Calculated properties

HSE06 run on IGZO (InGaZnO4) in No. 10, tungsten replacing indium, with its cations ordered, on the In site with 6 O neighbours at a mean 2.19 Å, net spin 1 μB at charge +2 and 2 μB at charge +1 finished: total mass-weighted distortion ΔQ (+2/+1) = 1.85 amu^½ Å, largest atomic displacement between the +2 and +1 charge states = 0.12 Å
r2SCAN+rVV10 run on BSG (Si30B8O72, B:Si = 4:15), reaction B-O + NH3 → B-NH2 + H-O of one molecule with one B-O bond, at one 1.36 Å bond picked for a low transition state, with the attacked B bonded to 3 O, and the leaving O to 1 B and 1 Si at an angle of 141° to the bond, before the molecule comes (remark: the glass is a bond-switching model) finished: net charge on the attacked B by Bader partitioning = 2.43 e, Bader effective charge of the departing O atom = -1.63 e
BEEF-vdW on rescaled rev-vdW-DF2 geometries run on In in place of one Ru atom 4.2 Å below the Ru(0001) surface (remark: the same calculation in rev-vdW-DF2 missed its lab check on pure metals) finished: ΔE for host + InH3(g) → host with In in place of one Ru + 3/2 H2(g) + Ru(s) = -0.98 eV
r2SCAN+rVV10//rev-vdW-DF2 run on tungsten (110) substrate carrying an adsorbed layer of atomic oxygen, 1.14 nm² cell (remark: the surface itself rearranges; lies above a mixture of thinner and denser layers in rev-vdW-DF2) finished: mean formation energy per adsorbate at 17.6 per nm², against O2(g) = -3.61 eV
PBEsol ΔSCF on r2SCAN+rVV10 geometries run on (OH + H)/Si(100)-(2×1) (one pair per dimer, all OH on one side of the row), C atom (in C2H6Al; bonded to 3 H and Al; one of 2 alike) of reacted AlMe3 (split into C2H7AlO (with OH from the slab, on O) and CH3 (on Si)), coverage 0.85 per nm² (remark: not checked against measurements; other products may be lower) finished: C 1s BE shift from the vapor-phase AlMe3 value for C with bonds to 3 H and Al = -1.47 eV
rev-vdW-DF2 run on a 4-atom Pt cluster on hydroxylated α-Al2O3(0001), with 15.3 bridging OH per nm², unreacted with the surface (remark: the same calculation in r2SCAN+rVV10 missed its lab check; the flat form isn't level) finished: energy of the heaped or upright form less the flat-lying form = -1.21 eV
DD-r2SCAN run on alpha-quartz silica, silicon vacancy defect, net spin 1 μB at charge -3 and 0 μB at charge -4, in a metastable form at charge -3 (remark: an unsure charge correction; such barriers missed their lab check, and real ones can be far lower) finished: classical e⁻ capture barrier (CCD curve crossing, q_initial = -3) = 0.76 eV, activation barrier for capture of an electron at charge -3, Marcus model = 0.80 eV
DD-PBE0 on HSE06 geometries run on hafnium oxide (HfO2) in No. 29, aluminum replacing hafnium, charge +1, spin 1, about C1 symmetry, nucleus: Al with 6 O at 1.92 to 2.02 Å, part of the defect, 1.96 Å from the atom with the most spin (remark: a lower, rearranged state exists; the electron may be partly the host's own; the isotropic part lacks core polarization) finished: ²⁷Al isotropic hyperfine coupling constant = -20.2 MHz, axial part b of the aluminum-27 hyperfine interaction (A∥ = A_iso + 2b) = -0.42 MHz
HISS + transition-state theory with a kT/h prefactor run on dangling bond of As3≡Ga• type near the GaAs(110)/HfO2 interface, 1.0 Å into the GaAs from interface 2, the lower (110) face of GaAs against HfO2, total charge 0, reaction: Ga• + H2 → Ga-H + H (remark: one path at one site in one model; the released atom ends up bonded, not free; not checked against measurements) finished: log10(k_f/s⁻¹) with zero-point energy correction at 125 °C = 5.3, log10(k_f/s⁻¹) with zero-point energy correction at 400 °C = 8.7, log10 of the backward rate constant in s⁻¹, including ZPE correction, at 125 °C = 3.2, log10 of the backward rate constant in s⁻¹, including ZPE correction, at 400 °C = 7.4
r2SCAN-D4//ωB97X-D3(BJ) run on gas-phase electron-impact dissociative ionization CuCl(PH3) + e⁻ → Cl⁺ + Cu(PH3) + 2e⁻ (remark: not checked against measurements) finished: thermodynamic threshold energy at 0 K = 18.07 eV
PBE0-D3(BJ)//ωB97X-D3(BJ) run on dissociative attachment process e + TaF2Cl3 → Cl + TaF2Cl2⁻ in the gas phase (remark: not checked against measurements) finished: thermodynamic threshold energy at 0 K = 2.19 eV
PBE0-D3(BJ)/SMD//B3LYP-D4 run on the aqueous cleavage of the Si-N bond of Si(NHSiH3)2F-NHSiH3 (a cluster model of silicon nitride) by water (helped by NH3), 3 further explicit waters, etchant at 1 mol/L, associative path (remark: this method missed its lab check; the change with temperature is unreliable; a lower path may exist; ωB97M-V's Si-N barriers are far below those from measured etch rates) finished: log10 of the Eyring rate constant per bond (s⁻¹) at 80 °C and 1 M etchant = 3.5